{"formula": "BaPb2", "sg": "#191", "xc": "HSE06", "average DOS within approximately ±0.2 eV of the Fermi level [states/eV per atom]": 0.562, "average electron speed at the Fermi level [10⁵ m/s]": 6.152}
{"formula": "Gd2Zn2In", "sg": "P4/mbm", "xc": "PBEsol", "theoretical density [g/cm3]": 8.357, "mean NN distance [Å]": 2.757, "unit cell dimension a [Å]": 7.098, "unit-cell edge length c [Å]": 4.417, "average distance from the Zn site to its first coordination shell [Å]": 2.489}
{"formula": "TaPd9Ga2", "sg": "#139", "case": "I4/mmm order with 67% unlike pairs", "xc": "PBEsol", "calculated Eg [eV]": 0.0}
{"formula": "Nb4Co3Ni3Cu2", "sg": "#6", "xc": "PET-OMat-S (machine-learned potential)", "remark": "without LO-TO splitting", "top zone-centre optical mode [cm⁻¹]": 363}